Calculated properties

Calculations on titanium at the zirconium position in zirconium(IV) oxide (space group #29) (using elemental reference phases for the atomic chemical potentials) with r2SCAN with HSE06 band edges (remark: not checked against measurements) yield a formation energy with Fermi level in mid gap of 1.76 eV and a most stable charge with Fermi level in mid gap of 0.00 e.
With hybrid DFT (HSE06), we obtain for germanium at the phosphorus position in zinc-blende aluminum monophosphide (using elemental reference phases for the atomic chemical potentials) (remark: not checked against measurements) a formation energy with Fermi level in mid gap of 2.57 eV, a most stable charge with Fermi level in mid gap of -1 e, a formation energy with Fermi level at valence band top (charge +1) of 2.51 eV, a formation energy with Fermi level at valence band top (charge 0) of 2.84 eV and a formation energy with Fermi level at valence band top (charge -1) of 3.71 eV.